When a pair made of C at a substitutional site and N at a substitutional site in diamond cubic elemental silicon (charge 0, spin 1/2, about C3v symmetry, nucleus: Si with 4 Si at 2.35 to 2.36 Å, 4.03 Å from the atom with the most spin, mean of 3 alike) is calculated with DD-PBE0 on HSE06 geometries (remark: sensitive to the k-mesh; the isotropic part lacks core polarization), the isotropic ²⁹Si hyperfine parameter A$_{iso}$ is 3.91 MHz and the silicon-29 dipolar hyperfine coupling constant (A∥ − A$_{iso}$)/2 is -0.73 MHz.
We ran DD-PBE0 on HSE06 geometries on B at the C position in 4H-carborundum in P6$_3$mc (4H polytype, charge 0, spin 1/2, on the quasi-cubic site of C, about C1 symmetry, nucleus: Si with 3 C at 1.87 to 1.90 Å and 1 B at 1.99 Å, 1.99 Å from the atom with the most spin) (remark: the isotropic part lacks core polarization) and found that its isotropic ²⁹Si hyperfine parameter A$_{iso}$ is -22.9 MHz and its silicon-29 dipolar hyperfine coupling constant (A∥ − A$_{iso}$)/2 is -18.2 MHz.
When a native Si interstitial in beta-trisilicon tetranitride (charge -1, spin 1/2, about Cs symmetry, nucleus: Si with 1 N at 2.08 Å and 1 Si at 2.28 Å, part of the defect and with the most spin) is calculated with PBEsol on HSE06 geometries (remark: the isotropic part lacks core polarization), the isotropic ²⁹Si hyperfine parameter A$_{iso}$ is -7.25 MHz and the silicon-29 dipolar hyperfine coupling constant (A∥ − A$_{iso}$)/2 is -75.8 MHz.
When a pair made of a vacancy on the O sublattice and interstitial H in low quartz (silicon dioxide) (charge 0, spin 1/2, about C1 symmetry, nucleus: Si with 3 O at 1.62 to 1.64 Å, with the most spin) is calculated with PBEsol on HSE06 geometries (remark: this charge is never the stable one; the isotropic part lacks core polarization), the isotropic ²⁹Si hyperfine parameter A$_{iso}$ is -1121 MHz and the silicon-29 dipolar hyperfine coupling constant (A∥ − A$_{iso}$)/2 is -53.8 MHz.